{"formula": "rhombohedral AlBiO3(11-20) surface", "sg": "R3c", "case": "8.1-Å-thick slab", "xc": "PBEsol", "remark": "doubtful: it includes the strain energy of another functional's geometry", "γ_surf [J/m^2]": 1.57}
{"formula": "Pb6SSe3Te2", "sg": "Cm", "xc": "revTPSS", "mixing enthalpy with respect to Cm Pb2SSe and Cm Pb2TeSe [meV atom⁻¹]": 11.45}